Computed values

LiMgH₃ [#161], +1.5% shear strain between [11-20] and [1-100] by LDA -> strain energy 0.219 meV per atom, shear stress τ 0.523 GPa
TlCu₂InCl₆ [#148] by GW (G0W0@HSE06) -> calculated E_g^dir 3.525 eV
SrCdO2 [Pnma] by r²SCAN (remark: doubtful) -> total (electronic + ionic) dielectric constant 14.8
epsilon1-copper germanide [#59], +1.5% biaxial strain in the (001) plane by r²SCAN -> volume per atom 12.5 Å^3/atom
Ga₂Al₄N₅P [#156], +2.25% biaxial strain in the (11-20) plane, other dimensions held by GGA-PBEsol -> calculated bandgap 0.00 eV
CsCl-type MnPd, +2% biaxial strain in the (110) plane by GGA-PBEsol (remark: not the ground state) -> D(E) averaged from about 0.2 eV below to about 0.2 eV above E_F 0.568 states/eV per atom, spin polarisation near the Fermi level -52.58 %, largest local spin magnetic moment μ_spin 3.974 μ_B, average in-plane normal stress (+ tensile, − compressive) 4.381 GPa [expt.: unstrained MnPd (CuAuI type, P4/mmm): ordered moment 4.4 μB (for Mn, 298 K, neutron diffraction)]
Zr₂AlSb₃ [#115] by optB88-vdW -> volume per atom 23.0 Å^3/atom
MgCu₂SnTeSe₃ [#8] by MACE-MPA-0 (machine-learned potential) -> compression modulus 48 GPa